We ran HSE06 ΔSCF on r2SCAN+rVV10 geometries on a surface Hf atom (bonded to 5 O, and to F of the adsorbate; 1.1 Å below the adsorbate-free surface's top heavy atom) beside reacted F2 (split into 2 × F (on Hf)) on bare monoclinic HfO2(-111) (coverage 0.76 per nm²) (remark: its lab check passed, but had no case like this; other products may be lower; less sure for a transition metal in a compound) and found that its Hf 4f7/2 BE shift from the substrate signal is 0.26 eV.